First-principles data

rock-salt AgCl (Fm-3m, no. 225), started as P21/m; rSCAN; calculated band gap 1.39 eV; vs experiment: band gap = 3.2 eV (298 K)
In2SnTe4, 2D sheet; LDA; calculated band gap 0.00 eV
SrK2H2I2 (P4/mmm, no. 123), at 4 GPa; HSE06@PBE; calculated band gap 3.82 eV
NbTaN (Cm, no. 8), -0.8% biaxial strain in the (001) plane; PBE; calculated band gap 0.00 eV
Li2HCl (R-3m, no. 166); r2SCAN; calculated band gap 4.66 eV
Sn2SiGeO8 (Pm, no. 6); GW (G0W0 from PBE); calculated band gap 2.85 eV
GeInSb3Te7 (P3m1, no. 156), on the lattice of GeBiSb3Te7; HSEsol (remark: doubtful: the step to a band edge, which was taken from another method's bands, may not hold here); calculated band gap 0.16 eV
SiO2 (P1, no. 1); MS2; calculated band gap 6.16 eV; vs experiment: SiO2 (quartz, P3121): band gap = 9.0 eV (approximate)